According to DFT-PBEsol, Ga5AlP4As2 (space group P3m1) has a formation enthalpy of -0.24 eV per atom.
According to DFT-HSE06, Cs2NaGaH6 (space group Fm-3m) (remark: doubtful: it includes the strain energy of another functional's geometry) has a formation enthalpy of -0.16 eV per atom.